Calculated properties

Calculations on (Zn, Sn) co-doped layered hexagonal AlN with 12.5% Zn and 12.5% Sn on the cation sites, layers held flat (stress-free, one quasi-random Al36Zn6Sn6N48 cell) with r2SCAN+rVV10 yield a mean Bader charge on Al atoms of 2.52 e, a mean Bader charge on Sn atoms of 2.17 e, a mean Bader charge on Zn atoms of 1.15 e and a mean Bader charge on N atoms of -2.30 e.

Calculations on rocksalt-structured AlN with 25% of its cation sites taken by Zn and 25% by Ge (stress-free, one quasi-random Al24Zn12Ge12N48 cell) with r2SCAN+rVV10 yield a mean Bader charge on Al atoms of 2.53 e, a mean Bader charge on Ge atoms of 2.15 e, a mean Bader charge on Zn atoms of 1.22 e and a mean Bader charge on N atoms of -2.11 e.

Calculations on calcium-substituted zincblende AlN with a cation-site dopant fraction of 12.5% balanced by vacancies at 4.17% of the nitrogen positions (stress-free, one quasi-random Al42Ca6N46 cell) with r2SCAN+rVV10 yield a mean Bader charge on Al atoms of 2.47 e, a mean Bader charge on Ca atoms of 1.42 e and a mean Bader charge on N atoms of -2.44 e.

With r2SCAN+rVV10, we obtain for antipolar Pbca-ZrO2 with 6.25% of the host cations replaced by aluminum and 6.25% by tantalum (clamped to the polar phase's (001) plane at +2% biaxial strain, in its own lowest orientation, one quasi-random Zr28Al2Ta2O64 cell) a mean Bader charge on Al atoms of 2.59 e, a mean Bader charge on Zr atoms of 2.69 e, a mean Bader charge on Ta atoms of 3.04 e and a mean Bader charge on O atoms of -1.35 e.

Calculations on P42/nmc tetragonal ZrO2:(Al,H), Al on 3.12% of cation sites, H on 1.56% of anion sites (stress-free, one quasi-random Zr31AlO63H cell) with r2SCAN+rVV10 yield a mean Bader charge on Al atoms of 2.58 e, a mean Bader charge on Zr atoms of 2.69 e, a mean Bader charge on O atoms of -1.36 e and a mean Bader charge on H atoms of -0.61 e.

With r2SCAN+rVV10, we obtain for (Ca, Zr) co-doped layered hexagonal AlN with 16.7% Ca and 16.7% Zr on the cation sites, layers held flat (clamped to the wurtzite phase's (0001) plane at 0% biaxial strain, one quasi-random Al32Ca8Zr8N48 cell) a mean Bader charge on Al atoms of 2.50 e, a mean Bader charge on Ca atoms of 1.38 e, a mean Bader charge on Zr atoms of 2.28 e and a mean Bader charge on N atoms of -2.28 e.

Calculations on (Li, V) co-doped layered hexagonal AlN with 12.5% Li and 12.5% V on the cation sites, layers held flat (stress-free, one quasi-random Al36Li6V6N48 cell) with r2SCAN+rVV10 yield a mean Bader charge on Al atoms of 2.52 e, a mean Bader charge on V atoms of 1.99 e, a mean Bader charge on Li atoms of 0.87 e and a mean Bader charge on N atoms of -2.25 e.

With r2SCAN+rVV10, we obtain for wurtzite Al0.67Sc0.33N with Mg on 2.08% of the cation sites and Si on 2.08% of the cation sites (stress-free, one quasi-random Al30Sc16SiMgN48 cell) a mean Bader charge on Al atoms of 2.49 e, a mean Bader charge on Sc atoms of 1.88 e, a mean Bader charge on Mg atoms of 1.69 e, a mean Bader charge on Si atoms of 3.12 e and a mean Bader charge on N atoms of -2.29 e.

Calculations on (Ga, La) co-doped layered hexagonal AlN with 8.33% Ga and 8.33% La on the cation sites, layers held flat (stress-free, one quasi-random Al40Ga4La4N48 cell) with r2SCAN+rVV10 yield a mean Bader charge on Al atoms of 2.51 e, a mean Bader charge on Ga atoms of 1.69 e, a mean Bader charge on La atoms of 1.77 e and a mean Bader charge on N atoms of -2.38 e.

Calculations on antipolar orthorhombic Hf0.5Zr0.5O2 (Pbca) with 3.12 cat.% Al, 3.12 cat.% Gd and charge-compensating oxygen vacancies (1.56% of O sites) (stress-free, one quasi-random Hf15Zr15AlGdO63 cell) with r2SCAN+rVV10 yield a mean Bader charge on Al atoms of 2.59 e, a mean Bader charge on Hf atoms of 2.73 e, a mean Bader charge on Zr atoms of 2.68 e, a mean Bader charge on Gd atoms of 2.21 e and a mean Bader charge on O atoms of -1.36 e.

Calculations on polar orthorhombic Hf0.5Zr0.5O2 (space group Pca2_1) with 6.25% of the cations replaced by Al and 6.25% by Ta (clamped to the polar phase's (001) plane at 0% biaxial strain, in its own lowest orientation, one quasi-random Hf14Zr14Al2Ta2O64 cell) with r2SCAN+rVV10 yield a mean Bader charge on Al atoms of 2.60 e, a mean Bader charge on Hf atoms of 2.73 e, a mean Bader charge on Zr atoms of 2.69 e, a mean Bader charge on Ta atoms of 3.04 e and a mean Bader charge on O atoms of -1.36 e.

With r2SCAN+rVV10, we obtain for (Be, Sn) co-doped layered hexagonal AlN with 16.7% Be and 16.7% Sn on the cation sites, layers held flat (stress-free, one quasi-random Al32Be8Sn8N48 cell) a mean Bader charge on Al atoms of 2.52 e, a mean Bader charge on Be atoms of 1.74 e, a mean Bader charge on Sn atoms of 2.15 e and a mean Bader charge on N atoms of -2.33 e.